Calculated properties

crystal	space group	system	functional	remark	result
Au5Pd4(001)	Immm	11.9 Å thick layer	r2SCAN+SOC	doubtful: it includes the strain energy of another functional's geometry	surface energy σ 1.7 J m⁻²
β-Cu4Ti(100)	-	8.9 Å thick layer	DFT-r2SCAN	-	workfunction 4.3 eV
Al4Ga3AgCa2	C222	Hg substituting for Ga (4-fold site), 1 out of 9	rMS-RPBEl	doubtful: it includes the strain energy of another functional's geometry	ΔE_sub 0.1 eV
V2MgO6	C2/c	-	PBEsol+U	-	calculated direct band gap 3.115 eV
RuLaMg	P31m	-	DFT-HSE06	-	DOS within ~0.4 eV of EF 0.448 states/eV per atom
GaCd2AgO4	I-42m	Cl substituting for O, 1 out of 16	DFT-HSE06	-	DOS within ~0.4 eV of EF 0.045 states/eV per atom
USrBa2O6	R-3	neutral missing Ba atom, 30-atom simulation cell	DFT-r2SCAN	-	calculated widest band gap in the vicinity of the Fermi level 2.140 eV; calculated HOMO-LUMO energy gap ΔEHL 0.000 eV
NiSe(0001)	P6_3/m	3.7 Å thick layer	GAM	-	electron affinity 4.8 eV
Co9V2Ti	P4/mmm	neutral missing Ti atom, 48-atom simulation cell	DFT-PBEsol	-	DOS within ~0.4 eV of EF 1.226 states/eV per atom; spin polarization ratio near the Fermi energy -13.17 %; total spin moment ms of the cell 7.887 Bohr magnetons; maximum local spin moment 0.795 Bohr magnetons
MgZnGa6	P4/mmm	neutral Ga vacancy (next to 8 Ga and 4 Mg), 32-atom cell, from the pure elements	DFT-PBEsol	-	defect formation energy 0.3 eV
TaSn2TiS8	P2/m	sheet, 1 ML	DFT (LDA)	-	workfunction 6.0 eV
NiCo2TiSi2(100)	Pmn2_1	3.6 Å thick layer	DFT-r2SCAN	-	average nearest-neighbour interatomic distance 2.180 Å; slab thickness between the outermost nuclei 3.021 Å; shortest interatomic distance 2.136 Å
Ru2Ti3	P4/mmm	-	rMS-RPBEl	-	DOS within ~0.2 eV of EF 0.578 states/eV per atom
YLiPo2	R-3m	neutral missing Li atom, 28-atom simulation cell	DFT-HSE06	-	calculated widest band gap in the vicinity of the Fermi level 1.317 eV; calculated HOMO-LUMO energy gap ΔEHL 0.000 eV
Pd5Y2Si2	P4/mmm	-	HSE12s	-	DOS within ~0.4 eV of EF 0.261 states/eV per atom
NiAl12	Im-3	(001) surface, 3.7 Å film	DFT-r2SCAN	-	surface energy σ 1.0 J m⁻²
ZrHfSSe3	Cm	-	PET-MAD-S 1.6+D3(BJ) (machine-learned potential)	-	Voigt–Reuss–Hill shear modulus 22.76 GPa; modulus of elasticity (Hill average) 56.08 GPa; Poisson's ratio (Hill) 0.232
FeSr3N3	P6_3/m	neutral missing N atom, 28-atom simulation cell	DFT-HSE06	-	DOS within ~0.4 eV of EF 0.132 states/eV per atom; spin polarization ratio near the Fermi energy -16.05 %; total spin moment ms of the cell 0.962 Bohr magnetons; maximum local spin moment 2.847 Bohr magnetons
PdPt2Sr6(11-20)	P-31m	11.0 Å thick layer	DFT (LDA)	-	workfunction 1.7 eV
Ni2RhSc3	P4/mmm	-	SCAN+rVV10	doubtful: it includes the strain energy of another functional's geometry	E_form -0.7 eV per atom
SrPt2CuSi2	-	(10-10) film, about 11 Å thick (on the ordered crystal's own axes), with Co for the outermost Pt	DFT-PBEsol	-	DOS within ~0.2 eV of EF 0.707 states/eV per atom; maximum local spin moment 0.924 Bohr magnetons
Al5Zn2Zr	P-1	-	DFT-HSE06	-	mean atomic volume 17 A^3/atom
InSc4YN6	P3m1	-	HISS+SOC	-	calculated widest band gap in the vicinity of the Fermi level 1.931 eV; calculated HOMO-LUMO energy gap ΔEHL 1.931 eV
TaZrHf2S8	P2/m	neutral missing S atom (site 3 of 4), 24-atom simulation cell	r2SCAN+D3(BJ)	-	average nearest-neighbor outward relaxation at the defect site 0.005 Å; largest host-atom relaxation distance 0.021 Å